PET-OMat-S (machine-learned potential) predicts that MgSnBi2 (P4/mmm) has a bulk modulus of 45 GPa.
PET-OMat-S (machine-learned potential) predicts that FeCoPtAu5 (Pmm2) has a bulk modulus of 148 GPa.
optB88-vdW predicts that PtIn4 (Im-3m) has a bulk modulus of 47 GPa.
SevenNet-0 (machine-learned potential) gives RbH3Cu2S2O10 (C2/m) (remark: not the ground state) a bulk modulus of 29 GPa.
Measurements on BaSnO3 (cubic, Pm-3m) at ambient pressure find a bulk modulus of 145.87 GPa (ceramic, 298 K, about 95% dense, derived from measured E and G). vdW-DF2 predicts that cubic BaSnO3 (Pm-3m) (external pressure of 2 GPa) has a bulk modulus of 128 GPa.
MACE-MPA-0 (machine-learned potential) predicts that BaNd2O4 (Cmcm) has a bulk modulus of 95 GPa.
DFT (r2SCAN) gives ScRuAl5 (P4/mmm) a bulk modulus of 109 GPa.
PET-OMat-S (machine-learned potential) predicts that CdFe2O4 (Imma) has a bulk modulus of 149 GPa.
PET-OMat-S (machine-learned potential) gives Ca4Pd4AlCd (Pmmm) a bulk modulus of 59 GPa.
r2SCAN+D3(BJ) predicts that MoW3Se7Te (P3m1) has a bulk modulus of 52 GPa.
PET-OMat-S (machine-learned potential) predicts that Nb2MnPd9 (P4/mmm) has a bulk modulus of 170 GPa.
MACE-MPA-0 (machine-learned potential) gives La2Ni4GaSi3 (P-4m2) a bulk modulus of 100 GPa.
EAM (force field) predicts that AgCu3 (Pmmn) has a bulk modulus of 112 GPa.
MACE-MPA-0 (machine-learned potential) predicts that LaIrSbO6 (P-31m) has a bulk modulus of 118 GPa.
DFT (r2SCAN) predicts that Ag2Cu7 (P-31m) (keeping the Ni2Cu7 lattice) has a bulk modulus of 284 GPa.
DFT-PBEsol gives MgTi3Cu4 (R-3m) a bulk modulus of 126 GPa.
PET-OMat-S (machine-learned potential) predicts that MoCr2C (Cmcm) has a bulk modulus of 291 GPa.
PET-OMat-S (machine-learned potential) predicts that CoPt3 (P4/nmm) has a bulk modulus of 221 GPa.
MACE-MPA-0 (machine-learned potential) gives CuAg (Pmma) a bulk modulus of 103 GPa.
DFT-PBEsol predicts that Mo4Mn5CrCo2 (C2/m) has a bulk modulus of 302 GPa.
EAM (force field) gives MoCo5PtAl (Amm2) a bulk modulus of 168 GPa.
PET-OMAD-S+D3(BJ) (machine-learned potential) gives Cu4AlGa3Te8 (P1) a bulk modulus of 55 GPa.
PET-MAD-S 1.6 (machine-learned potential) predicts that In2AlBAs4 (Amm2) has a bulk modulus of 68 GPa.
HSEsol predicts that MgGa6Al (P4/mmm) has a bulk modulus of 58 GPa.
DFT-PBEsol gives InAl5As3Bi3 (P3m1) (keeping the InAl5As3Sb3 lattice) a bulk modulus of 63 GPa.
DFT-PBEsol predicts that Ga4Al2As3P3 (P3m1) has a bulk modulus of 78 GPa.
MACE-MPA-0 (machine-learned potential) gives PaAsSe (P4/nmm) a bulk modulus of 94 GPa.
hybrid DFT (HSE06) predicts that Ta3Ru4Ti (I4/mmm) has a bulk modulus of 270 GPa.
SevenNet-0 (machine-learned potential) predicts that Zr2Co6B (Fm-3m) has a bulk modulus of 170 GPa.
PET-OMAD-S (machine-learned potential) predicts that Ge3Sn2S3Te2 (Cm) has a bulk modulus of 38 GPa.
MACE-MPA-0 (machine-learned potential) gives Nb3Mo2WC2N4 (Cm) a bulk modulus of 369 GPa.
DFT-PBEsol predicts that MgHgZnS3 (P3m1) has a bulk modulus of 64 GPa.